Calculations on amorphous Si73C27 at 2.174 g/cm³ with r2SCAN+rVV10 (remark: a learned potential made the glass) yield a modulus of elasticity of 116.129 GPa, an average bond distance of 2.148 Å, a per-atom formation energy of 0.359 eV per atom and a p of -5.925 GPa.
Calculations on amorphous 22.2Nb2O5·4.4Ta2O5·73.4TeO2 with r2SCAN+rVV10 (remark: a learned potential made the glass; this method failed its lab check; its conductivities tend to be low) yield a thermal conductivity at 300 K from Allen-Feldman theory of 0.610 W/(m·K) and a thermal diffusivity (300 K) of 0.287 mm²/s.
Calculations on amorphous 29Al2O3·55.1HfO2·15.9La2O3 with r2SCAN+rVV10 (remark: a learned potential made the glass; this method failed its lab check; its conductivities tend to be low) yield an Allen–Feldman κ at 100 K of 0.368 W/(m·K), an Allen–Feldman κ at 150 K of 0.526 W/(m·K), an Allen–Feldman κ at 200 K of 0.647 W/(m·K), an Allen–Feldman κ at 250 K of 0.736 W/(m·K), an Allen–Feldman κ at 400 K of 0.883 W/(m·K) and an Allen–Feldman κ at 500 K of 0.930 W/(m·K).
Calculations on amorphous Y54Hf34Ti12 oxide with r2SCAN+rVV10 (remark: a learned potential made the glass; this method failed its lab check; its conductivities tend to be low) yield a thermal conductivity at 300 K from Allen-Feldman theory of 0.866 W/(m·K) and a thermal diffusivity (300 K) of 0.355 mm²/s.
Calculations on Co68W13P19 metallic glass with r2SCAN (remark: a learned potential made the glass) yield a volumetric mass density of 10.1 g/cm3.
With r2SCAN+rVV10, we obtain for a-B60C40 (1.830 g/cm3) (remark: a learned potential made the glass; this method failed its lab check; its conductivities tend to be low) an Allen–Feldman κ at 600 K of 1.80 W/(m·K).
With r2SCAN, we obtain for Co90Zr10 metallic glass (remark: a learned potential made the glass; this method failed its lab check) a phononic thermal conductivity kph at 300 K of 0.88 W/(m·K).
Calculations on amorphous 53.7Ta2O5·31.5Y2O3·14.8ZrO2 with r2SCAN+rVV10 (remark: a learned potential made the glass) yield an electronic dielectric constant of 4.30 and a static dielectric constant (electronic + ionic) of 19.9.
With r2SCAN+rVV10, we obtain for amorphous 45B2O3·32Al2O3·23P2O5 (remark: a learned potential made the glass) an electronic dielectric constant of 2.25 and a static dielectric constant (electronic + ionic) of 4.62.
Calculations on a-Si0.55Al0.45O0.925N0.567 with r2SCAN+rVV10 (remark: a learned potential made the glass) yield a harmonic cV at 500 K of 0.984 kJ/(kg K) and a harmonic cV at 600 K of 1.05 kJ/(kg K).
Calculations on amorphous Fe58Cr32B10 with r2SCAN (remark: a learned potential made the glass; this method failed its lab check) yield a phononic thermal conductivity kph at 300 K of 0.94 W/(m·K).
Calculations on amorphous Sb11Se89 with r2SCAN+rVV10 (remark: a learned potential made the glass) yield a harmonic cV at 100 K of 0.222 kJ/(kg K), a harmonic cV at 150 K of 0.256 kJ/(kg K), a harmonic cV at 200 K of 0.273 kJ/(kg K), a harmonic cV at 250 K of 0.281 kJ/(kg K), a harmonic cV at 300 K of 0.286 kJ/(kg K) and a harmonic cV at 400 K of 0.291 kJ/(kg K).